Simulation summary

compound  space group  case  theory  result
BaPbZr2O6  Cm, monoclinic  -  HSE06@PBE  computed smallest direct gap 5.114 eV
CdZn4S4Te  R3m, rhombohedral  (0001) in-plane biaxial strain of +1%  GGA-PBE  volume 23 Å³ per atom
PbTaSbO6  F-43m, cubic  -  GGA-PBE  volume 14 Å³ per atom
MnRu2NiAl4  Cmmm, orthorhombic  -  PW91  computed band gap 0.0 eV
Na2Zn2CSe  P4mm, tetragonal  -  HSE06@PBE  computed smallest direct gap 1.329 eV
Pt6CoNiSi8  Cm, monoclinic  (001) in-plane biaxial strain of +2%  GGA-PBE  density of states within about 0.4 eV of the Fermi level 0.297 states/eV per atom; energy relative to the unstrained cell 10.20 meV/atom; mean in-plane stress, positive in tension 5.396 GPa
ordered WSe1.75Te0.25  Cm, monoclinic  +0.8% [010] uniaxial strain  PBE+D3(BJ)  lattice constant a 26.51 Å; lattice constant b 3.334 Å; lattice constant c 5.715 Å; density 9.533 g/cm³; mean distance to the nearest neighbour 2.550 Å; shortest distance from W to its first shell of neighbours 2.531 Å
CdHgZnS3  P3m1, trigonal  -  Stillinger-Weber (force field)  volume 23 Å³ per atom